First-principles data

rhombohedral Ta4Cr3C7 (space group R3), magnetic moments in a 120° arrangement
functional: DFT (LDA)
density of states within about 0.4 eV of the Fermi level: 0.449 states/eV per atom
largest spin moment on one atom: 0.001 μB

Ta7Co6 (space group R-3m), +3% uniaxial strain along [0001], other dimensions held
functional: DFT (PBEsol)
density of states within about 0.4 eV of the Fermi level: 1.147 states/eV per atom
energy relative to the unstrained cell: 15.82 meV/atom
uniaxial stress, positive in tension: 11.83 GPa

CrNi2In (space group Pm-3m), on the lattice of CrNi2Al
functional: DFT (PBEsol)
density of states within about 0.4 eV of the Fermi level: 0.821 states/eV per atom
spin polarisation near the Fermi level: 25.73 %
largest spin moment on one atom: 2.048 μB

MnCoNi2 (space group Pmmm), -1.5% biaxial strain in the (001) plane
functional: DFT (PBEsol)
density of states within about 0.4 eV of the Fermi level: 1.282 states/eV per atom
largest spin moment on one atom: 2.761 μB
energy relative to the unstrained cell: 6.624 meV/atom
mean in-plane stress, positive in tension: -6.687 GPa

Ba8LaYO10 (space group P4)
functional: optPBE-vdW
density of states within about 0.4 eV of the Fermi level: 0.225 states/eV per atom

orthorhombic Yb3Ag2HgGe3 (space group Amm2)
functional: DFT (r2SCAN)
remark: doubtful: the average over energy may be far from the value at the Fermi level itself, and can even change the other way
density of states within about 0.4 eV of the Fermi level: 4.482 states/eV per atom

monoclinic SbTeSe4 (space group C2/c), ε_biax = -0.75% in the (001) plane
functional: r2SCAN+D3(BJ)
density of states within about 0.4 eV of the Fermi level: 0.344 states/eV per atom
energy relative to the unstrained cell: 0.812 meV/atom
mean in-plane stress, positive in tension: -0.689 GPa

trigonal GeTeSe (space group P-3m1), using the PtTeSe cell parameters
functional: rev-vdW-DF2
density of states within about 0.4 eV of the Fermi level: 0.536 states/eV per atom

cubic LuB12 (space group Fm-3m)
functional: r2SCAN-L
density of states within about 0.4 eV of the Fermi level: 0.075 states/eV per atom

La8Pt2Se2TeS3 (space group C2/m)
functional: DFT (LDA)
density of states within about 0.4 eV of the Fermi level: 0.705 states/eV per atom

orthorhombic Hf4Pd4BiSb3 (space group Fmm2)
functional: r2SCAN+D3(BJ)
density of states within about 0.4 eV of the Fermi level: 0.619 states/eV per atom

Ta4MoRuC2N4 (space group Cm), +1.5% biaxial strain in the (001) plane
functional: DFT (r2SCAN)
remark: doubtful: the cells may differ in a second way, such as a distortion that only some of them made, so their differences needn't come from the stated change
density of states within about 0.4 eV of the Fermi level: 0.428 states/eV per atom
energy relative to the unstrained cell: 7.434 meV/atom
mean in-plane stress, positive in tension: 4.434 GPa

orthorhombic Nb11Mo (space group Cmmm)
functional: hybrid DFT (HSE06)
density of states within about 0.4 eV of the Fermi level: 1.103 states/eV per atom

orthorhombic Ni6Al5Ga (space group Cmmm)
functional: DFT (PBEsol)
density of states within about 0.4 eV of the Fermi level: 0.446 states/eV per atom
shear modulus (Hill average): 77.59 GPa
Young's modulus (Hill average): 202.7 GPa
Poisson's ratio (Hill average): 0.306
longitudinal speed of sound in a polycrystal: 6.508 km/s
transverse speed of sound in a polycrystal: 3.438 km/s

hexagonal NbCo2 (space group P63/mmc), [0001] axis strained by -1.5%, remaining dimensions unchanged
functional: hybrid DFT (HSE06)
density of states within about 0.4 eV of the Fermi level: 0.456 states/eV per atom
spin polarisation near the Fermi level: 5.26 %
largest spin moment on one atom: 2.189 μB

tetragonal RuCrIr6 (space group P4/mmm)
functional: DFT (r2SCAN)
remark: not the ground state
density of states within about 0.4 eV of the Fermi level: 0.835 states/eV per atom
largest spin moment on one atom: 2.499 μB

trigonal ScTiPbN (space group P-3m1), ordered, space group P-3m1, 17% unlike pairs
functional: DFT (PBEsol)
density of states within about 0.4 eV of the Fermi level: 0.514 states/eV per atom
energy relative to the P-3m1 order with 0% unlike pairs: 6.644 meV/atom

monoclinic Pt5Se9Te (space group Cm), -3.6% axial strain in the [001] direction
functional: GAM
density of states within about 0.4 eV of the Fermi level: 0.291 states/eV per atom

tetragonal ZrNbMn2 (space group I41/amd), (001)-layered antiferromagnetic order
functional: BEEF-vdW
density of states within about 0.4 eV of the Fermi level: 0.885 states/eV per atom
largest spin moment on one atom: 0.000 μB

tetragonal Sr2PtAuGa12 (space group I4/mmm), ε_biax = +1% in the (100) plane
functional: DFT (r2SCAN)
density of states within about 0.4 eV of the Fermi level: 0.267 states/eV per atom
energy relative to the unstrained cell: 1.437 meV/atom
mean in-plane stress, positive in tension: 1.131 GPa

MgCoNi3O8 (space group R-3m), +3% biaxial strain in the (11-20) plane, other dimensions held
functional: DFT (r2SCAN)
density of states within about 0.4 eV of the Fermi level: 0.666 states/eV per atom
energy relative to the unstrained cell: 14.58 meV/atom
mean in-plane stress, positive in tension: 7.287 GPa

tetragonal Ta2TiNb12 (space group I4/m)
functional: r2SCAN+D3(BJ)
density of states within about 0.4 eV of the Fermi level: 1.382 states/eV per atom

Hg6S2SeTe3 (space group Pmmm)
functional: mBEEF
density of states within about 0.4 eV of the Fermi level: 0.448 states/eV per atom

monoclinic Mn6Fe3Co2Ni (space group Cm)
functional: DFT (r2SCAN)
density of states within about 0.4 eV of the Fermi level: 1.270 states/eV per atom

tetragonal Rh2ZnPtBi8 (space group I4/mmm)
functional: OFR2
density of states within about 0.4 eV of the Fermi level: 0.359 states/eV per atom

rhombohedral Ge3Bi2Te6 (space group R3m), +1.5% axial strain in the [11-20] direction
functional: DFT (r2SCAN)
density of states within about 0.4 eV of the Fermi level: 0.223 states/eV per atom

trigonal In3HfRh8 (space group P3m1)
functional: r2SCAN+SOC
density of states within about 0.4 eV of the Fermi level: 0.838 states/eV per atom

TiV3Si2C6 (space group P3m1)
functional: hybrid DFT (HSE06)
remark: doubtful: the average over energy may be far from the value at the Fermi level itself, and can even change the other way
density of states within about 0.4 eV of the Fermi level: 0.214 states/eV per atom

rhombohedral MgPd4O8 (space group R-3m)
functional: DFT (LDA)
remark: doubtful: the cells may differ in a second way, such as a distortion that only some of them made, so their differences needn't come from the stated change
density of states within about 0.4 eV of the Fermi level: 0.618 states/eV per atom

orthorhombic Sc3CoAg2 (space group Cmmm), ε_biax = +1.2% in the (001) plane
functional: r2SCAN+rVV10
density of states within about 0.4 eV of the Fermi level: 0.714 states/eV per atom
energy relative to the unstrained cell: 1.952 meV/atom
mean in-plane stress, positive in tension: 1.521 GPa

orthorhombic BaAuZn (space group Cmcm)
functional: DFT (PBEsol)
density of states within about 0.4 eV of the Fermi level: 0.584 states/eV per atom
highest zone-centre vibration of the computed cell: 151.0 cm⁻¹

Nb2MoO6 (space group P-31m), P-31m order with 33% unlike pairs
functional: r2SCAN-L
density of states within about 0.4 eV of the Fermi level: 0.397 states/eV per atom